First-principles data

Calculations on tetragonal CeGdCu2O2Se2 (space group No. 99) with HSE yield a computed minimum direct band gap of 2.39 eV.